Simulation summary

Within PBEsol, cubic Sc2ZnAl (Fm-3m) is found to have an energy of formation of -0.43 eV per atom.

Experimentally, Fe (Im-3m) has a saturation moment per atom of 2.221 μB (0 K). Within PBE, bcc Fe (Im-3m) is found to have a net moment of 2.13 μB per atom.

the orthorhombic ordered TaAs0.5P0.5 (100) surface (Imm2) (8.4 Å film) was studied in PET-OMat-S (machine-learned potential), where its surface energy equals 2.32 J/m².

triclinic ordered In0.2Ga0.6Al0.2As (P1) was studied in HSE06, where its calculated widest gap near the Fermi level equals 1.018 eV and its calculated gap between filled and empty levels equals 1.018 eV.

Within PBE+D3(BJ), Bi4SeTe5 (P2/m) is found to have a lattice constant a of 7.496 Å, a lattice constant b of 4.330 Å, a lattice constant c of 10.40 Å, a density of 7.857 g/cm³, a mean distance to the nearest neighbour of 3.068 Å and a β of the conventional cell of 103.4 °.

Measurements on Al2O3 (phase not stated) find a mean surface energy of 0.905 J/m² (polycrystal). the theta-aluminium oxide (100) surface (11.4 Å film) was studied in rigid-ion Morse (force field), where its surface energy equals 1.72 J/m².

Within PET-OMat-S (machine-learned potential), neutral antisite aluminum on the indium sublattice (AlIn) in rhombohedral ScInAl2O6 (R3) (40-atom cell, from the pure elements) is found to have a defect formation energy of -3.13 eV.

CaIn (I4/mmm) was studied in PBE, where its density of states within about 0.4 eV of the Fermi level equals 0.447 states/eV per atom.